Simulation summary

nickel tin arsenide Ni$_6$SnAs (P4/mmm) by HSE12s => density of electronic states g(E) within roughly 0.2 eV on either side of the Fermi level 0.392 states/eV per atom
ordered In$_{0.75}$Al$_{0.25}$Sb (Pm) by RS-DDH => calculated bandgap energy 0.45 eV
As1 In3 P2 (Pmn2$_1$) by r2SCAN meta-GGA => ρ 5.004 g/cm^3, mean nearest-neighbour distance 2.569 Å, cell parameter a 4.224 Å, b-axis length 12.68 Å, unit-cell parameter c 5.962 Å, average In-site bond length (4 nearest neighbors) 2.586 Å
strontium mercury copper arsenide SrHgCu$_2$As$_2$ (P$\bar{3}$m1) by r2SCAN+SOC => volume 19.9 Å³/atom
tantalum oxide TaO (P4/nmm), uniaxially strained by +1.2% along [001] by HSE06 hybrid DFT => calculated bandgap energy 0.00 eV
ordered Mg$_{2.5}$Cd$_{0.5}$Pt$_2$Au (I4/mmm) by DFT (PBEsol) => formation energy from the elements -0.66 eV atom⁻¹
W-Ir-Al compound WIr$_5$Al$_4$ (P4/mmm) by r2SCAN meta-GGA => volume 13.7 Å³/atom
In5 N4 P1 (R3m), uniaxially strained by -1.5% along [0001] by DFT (PBEsol) => volume 17.1 Å³/atom
Mo1 S2 Te2 Ti1 (P3m1), +4.5% shear deformation between [11$\bar{2}$0] and [0001] by SCAN+rVV10 => density of electronic states g(E) within roughly 0.2 eV on either side of the Fermi level 0.246 states/eV per atom, energy difference ΔE with respect to the unstrained lattice 0.721 meV atom⁻¹, τ$_{shear}$ 0.234 GPa
magnesium zirconium nitride Mg$_2$ZrN$_2$ (P$\bar{3}$m1) by DFT-LDA => density of electronic states g(E) within roughly 0.2 eV on either side of the Fermi level 0.248 states/eV per atom
MoNb2W3 (P4/mmm) by PBEsol+SOC => density of electronic states g(E) within roughly 0.2 eV on either side of the Fermi level 0.425 states/eV per atom
Li2ScTlS2Se2 (P1) by PET-OMat-S (machine-learned potential) => formation energy from the elements -1.07 eV atom⁻¹
BaCdO2 (P3121) by HSE06 hybrid DFT => highest Gamma-point phonon wavenumber of the calculated cell 549.8 cm⁻¹
Ca-Rh-Tl-Pb compound CaRh$_2$TlPb (I4mm), pressurized to 5 GPa by HSE06 hybrid DFT => volume 21.6 Å³/atom
ferroelectric LiNbO3 (R3c), +2% biaxial strain in the (0001) plane, other dimensions held by PET-OMat-S (machine-learned potential) => energy difference ΔE with respect to the unstrained lattice 6.145 meV atom⁻¹, direction-averaged in-plane stress σ$_{ip}$ (positive for tension) 4.082 GPa
Ba3Mg2As4 (C2/m) by r2SCAN meta-GGA => cell parameter a 17.21 Å, b-axis length 4.581 Å, unit-cell parameter c 7.342 Å, ρ 4.715 g/cm^3, mean nearest-neighbour distance 2.861 Å, angle between the a and c axes of the conventional cell 112.3 degrees
Ta-Ru-Ni-Zn compound TaRuNiZn (F$\bar{4}$3m) by HSE06 hybrid DFT => lowest optical-branch frequency at the BZ center (negative for an imaginary mode) 171.4 cm⁻¹
barium zirconium tin oxide Ba$_2$ZrSnO$_6$ (P4/mmm) by MACE-MPA-0 (machine-learned potential) => second-order elastic constant C$_{44}$ 77.30 GPa, Poisson's ratio (Hill) 0.255, longitudinal wave speed c$_L$ in a polycrystal 6.251 km s⁻¹, speed of sound (shear waves, polycrystal) 3.583 km s⁻¹, Debye temperature from elastic wave velocities 480.0 K
Zr5Zn (P-62m) by HISS => calculated bandgap energy 0.00 eV
Cs1 I1 O1 S2 (Cm) by vdW-DF2 => volume 31.9 Å³/atom
potassium thallium lead iodide KTlPbI$_4$ (Cm) by PBE0 => highest Gamma-point phonon wavenumber of the calculated cell 99.86 cm⁻¹, mixing enthalpy with respect to C2/m Tl$_2$PbI$_4$ and C2/m K$_2$PbI$_4$ -0.120 meV atom⁻¹
B1 Ga1 P4 Sb2 (Pm) by rev-vdW-DF2 (remark: doubtful) => electron effective mass m* 0.34 m0
L12 TiIr$_3$ by vdW-DF-C09 => density of electronic states g(E) within roughly 0.4 eV on either side of the Fermi level 0.698 states/eV per atom
CsKSbH (P3m1) by PBEsol+SOC => calculated bandgap energy 0.70 eV
Ga4 Ge1 O4 (I$\bar{4}$) by r2SCAN+D3(BJ)-ATM => hole eff. mass (directional harmonic avg.) 2.257 m0
Fe-Co-Sn compound Fe$_2$Co$_3$Sn (P$\bar{3}$m1) by DFT (PBEsol) => second-order elastic constant C$_{13}$ 113.2 GPa, second-order elastic constant C$_{33}$ 298.6 GPa, second-order elastic constant C$_{44}$ 60.51 GPa, largest single-site spin moment (m$_{max}$) 2.844 μ_B, Poisson's ratio (Hill) 0.331, longitudinal wave speed c$_L$ in a polycrystal 5.474 km s⁻¹
B2 Mg1 S2 Se2 (Cm) by r2SCAN meta-GGA => formation energy from the elements -0.59 eV atom⁻¹
CuAu-ordered CuInS$_2$ by DFT (PBEsol) => Hill shear modulus 26.50 GPa, aggregate Young's modulus Y (VRH) 71.29 GPa, total-energy difference E − E_I$\bar{4}$2d 1.72 meV atom⁻¹, Poisson's ratio (Hill) 0.345, longitudinal wave speed c$_L$ in a polycrystal 4.805 km s⁻¹, speed of sound (shear waves, polycrystal) 2.338 km s⁻¹
W-Ta-Al compound W$_2$TaAl (P4$_2$/mmc) by LDA+SOC => volume 15.4 Å³/atom
rubidium lanthanum thallium selenide RbLa$_2$TlSe$_4$ (P$\bar{6}$m2) by PET-MAD-S 1.6 (machine-learned potential) (remark: without LO-TO splitting) => maximum zone-center phonon frequency (no LO-TO splitting) 180 cm⁻¹
strontium gallium silicide SrGaSi (P$\bar{6}$m2) by r2SCAN meta-GGA => cell parameter a 4.178 Å, unit-cell parameter c 4.736 Å, ρ 4.300 g/cm^3, mean nearest-neighbour distance 2.735 Å, mean Sr–neighbor distance (12 nearest neighbors) 3.380 Å
Al3 Co2 Cu3 Ni1 Zn3 (Cmm2) by r2SCAN meta-GGA => mean Co–neighbor distance (8 nearest neighbors) 2.472 Å